Computed values

Within DFT-HSE06, N at the O position (NO) in α-Al2O3 (space group R-3c, No. 167) (lowest formation energy configuration for each q) (remark: not checked against measurements) is found to have a minimum eigenvalue of the elastic dipole tensor P(q = -1), electron chemical potential at the VBM (positive for a defect that expands the host) of -0.5 eV, a second-largest principal value of the elastic dipole tensor P_ij at q = -1 with the Fermi level at the valence band edge (positive sign for expansion) of 7.4 eV and an elastic dipole tensor, max. principal value (q = -1, E_F at VBM, > 0 for expansion) of 9.3 eV.